BeCdSe₂ (#26), (010) facet, 20.9 Å film; r²SCAN+D3(BJ); electron affinity χ: 3.46 eV
delta′-dititanium nitride, Sb replacing Ti (Sb_{Ti}), 1 in 20; r²SCAN; DOS within ~0.4 eV of E_F: 0.528 states/eV per atom